Calculations on an O atom (bonded to 1 Ga and 2 Zn; 2.83 Å from the defect) at an O vacancy holding two H (charge 0; as two H on metals; the missing O was bonded to 1 In and 3 Zn; nearest metals Zn at 1.9 Å, Zn at 2.1 Å, Zn at 2.3 Å, In at 2.6 Å and Zn at 3.1 Å) in amorphous 1:1:4 indium-gallium-zinc oxide with DFT-r2SCAN (remark: not checked against measurements; a learned potential made the glass; with the core hole its sign may differ) yield an initial-state O 1s core-level binding energy shift relative to the O average in the defect-free film of 0.49 eV and an initial-state O 1s core-level binding energy shift relative to the same atom in the defect-free structure of 0.17 eV.
With rev-vdW-DF2, we obtain for Hf(HN(CH3)2)(N(CH3)2)N adsorbed on Hf/N-terminated HfN(100) (remark: the program warned about an electronic state) a minimum bond length from adsorbed-species hafnium to surface nitrogen of 2.20 Å, a shortest adsorbate-surface Hf-Hf bond length of 3.02 Å, a minimum bond length from adsorbed-species nitrogen to surface hafnium of 2.02 Å, a maximum Hf–N bond distance in the adsorbate of 2.34 Å and a maximum C–N bond distance in the adsorbate of 1.48 Å.
Calculations on NO(ads) on NiSi2(111) with Si termination with r²SCAN+rVV10//rev-vdW-DF2 (remark: the same calculation in rev-vdW-DF2 missed its lab check on binding energies; the surface itself rearranges) yield a Gibbs adsorption energy within the harmonic approximation at 200 °C and 10 Pa of -0.14 eV, a Gibbs adsorption energy within the harmonic approximation at 300 °C and 10 Pa of 0.12 eV and a Gibbs adsorption energy within the harmonic approximation at 400 °C and 10 Pa of 0.39 eV.
With transition-state theory on ωB97M(2)//ωB97M-V, we obtain for the gas-phase reaction CdH2 → Cd + H2 (remark: not checked against measurements) a log10 of the high-pressure-limit rate constant in s⁻¹ at 200 °C of -20.1, a log10 of the high-pressure-limit rate constant in s⁻¹ at 300 °C of -14.1 and a log10 of the high-pressure-limit rate constant in s⁻¹ at 400 °C of -9.8.
With transition-state theory on r²SCAN+rVV10, we obtain for diethylzinc adsorbed on a full inhibitor layer of (dimethylamino)trimethylsilane (bound by SiMe3(NMe2) → SiC5H14N* + ½ H2; 2.0 per nm²) on clean (110) surface of molybdenum (1.54 nm² cell) (remark: not checked against measurements; the adsorbed precursor has a lower state, perhaps behind a barrier; the inhibitors move aside, over an unknown barrier; with estimated vibrations) a k_B T² d ln k_des/dT for molecular desorption at 250 °C of 1.19 eV, a log10(ν_des / s⁻¹) for desorption of the intact molecule at 250 °C of 17.0, a log10 of the first-order rate constant for molecular desorption in s⁻¹ at 150 °C of 2.8, a log10 of the first-order rate constant for molecular desorption in s⁻¹ at 250 °C of 5.6 and a log10 of the first-order rate constant for molecular desorption in s⁻¹ at 350 °C of 7.4.
With DFT-PBEsol, we obtain for Mg/Ti co-substituted wurtzite GaN with cation-site fractions of 25% Mg and 25% Ti (stress-free, one quasi-random Ga24Mg12Ti12N48 cell, single domain) (remark: not checked against measurements) an elastic constant C11 of 265 GPa, an elastic constant C12 of 126 GPa, an elastic constant C13 of 111 GPa, an elastic constant C33 of 232 GPa and an elastic constant C44 of 72 GPa.
Calculations on the decomposition RhF* → Rh* + F* on the Si-terminated RhSi(011) slab (MnP prototype, axes b < a < c) with rev-vdW-DF2 (remark: this method missed its lab check; a bond is so stretched that an adsorbate may be little more than its pieces) yield a forward barrier E_a,fwd, referenced to the adsorbed reactant of 0.23 eV.
With r²SCAN-D4//ωB97X-D3(BJ), we obtain for the product complex of the gas-phase ligand exchange Co(CH2CHCH2)(CO)3 + SiH3N(CH3)2 → Co(N(CH3)2)(CO)3 + SiH3CH2CHCH2 (singlet) (remark: not checked against measurements) a ΔH_298 with respect to the isolated reactants of 104.8 kJ mol⁻¹.
Calculations on Zn/V co-substituted wurtzite AlN with cation-site fractions of 4.17% Zn and 2.08% V (stress-free, one quasi-random Al45Zn2VN48 cell) with r²SCAN+rVV10 (remark: not checked against measurements) yield an a lattice parameter of 3.112 Å and a c-axis lattice parameter of 4.984 Å.
Calculations on gaseous AlC6H16NO in the saturated vapor over solid Al2(dmae)2(Me)4 (molecular crystal, space group Pccn, 4 formula units per primitive cell, hypothetical packing copied from the In analogue) with rev-vdW-DF2 (remark: this method missed its lab check on differences between like compounds; melting and decomposition are ignored; this method overstates metal-organics' vapor pressures, on average over tenfold; this functional's sublimation energies depend on the pseudopotentials) yield a mole fraction at T(P_vap = 1 Torr) of 0.010.
Calculations on the intermediate in the aqueous cleavage of the Si-N bond of SiF-NH at a corner of the cage Si4(NH)6, whose other corners bear H (a cluster model of silicon nitride) by HF with H3O⁺ (3 further explicit waters, etchant at 1 mol/L, its parts already together, associative path; at this point: adduct) with ωB97M-V/SMD//B3LYP-D4 yield a Wiberg bond order between the central Si and the leaving N of 0.32, a net atomic charge of the silicon centre from intrinsic atomic orbitals of 1.89 e and an IAO atomic charge on the departing N atom of -0.96 e.
With rev-vdW-DF2, we obtain for the dissociation step *CH2NH → *CH2 + *NH on the (0001) facet of Co (remark: not checked against measurements) a ΔE of reaction with adsorbates at infinite separation of -0.39 eV.
Calculations on a C atom (in C12H30HfN3; bonded to 2 H, N and C; one of 6 alike) of the adsorbed product of the step O-H* + Hf(NEt2)4 → O-Hf(NEt2)3* + HNEt2 on (101) surface of α-cristobalite SiO2 with a single-silanol density of 4.9 nm⁻² (coverage 0.61 per nm²) with PBEsol ΔSCF on r²SCAN+rVV10 geometries (remark: its lab check passed, but had no case like this; the product may have lower forms) yield an E_B(C 1s) (adsorbate-free surface E_vac = 0, calibrated to one experimental line) of 290.51 eV.
Calculations on the gas-phase dissociative ionization e⁻ + Ir(CO)(CNMe) → Ir(CNMe) + CO⁺ + 2 e⁻ (CNMe: methyl isocyanide) with ωB97M-V//ωB97X-D3(BJ) (remark: not checked against measurements) yield a minimum energy thermochemically required for the reaction at 0 K of 16.45 eV.
With HSE06 + Boltzmann transport with a constant mean free path, we obtain for PbTaSe2 [P-6m2] (r2SCAN structure) (remark: not checked against measurements; the lattice has imaginary phonons at 295 K in one or more functionals) a transverse Lorentz-force magnetoresistance Δρ/ρ (mean over three axes, B × MFP = 100 T nm) of 0.48 %, a transverse Lorentz-force magnetoresistance Δρ/ρ (mean over three axes, B × MFP = 1000 T nm) of 20 %, a longitudinal orbital magnetoresistance Δρ/ρ at Bℓ = 100 T nm, averaged over three axes of 0.10 % and a longitudinal orbital magnetoresistance Δρ/ρ at Bℓ = 1000 T nm, averaged over three axes of 1.4 %.
Calculations on the reaction SiH3SiH2* → SiH3* + SiH2* on Co/Si-terminated CoSi2(110) with rev-vdW-DF2 (remark: this method missed its lab check; a bond is so stretched that an adsorbate may be little more than its pieces; the barrier may be far too high, as the path may not begin at the reactant's lowest pose; an earlier saddle may be higher) yield a forward barrier E_a,fwd, referenced to the adsorbed reactant of 0.52 eV.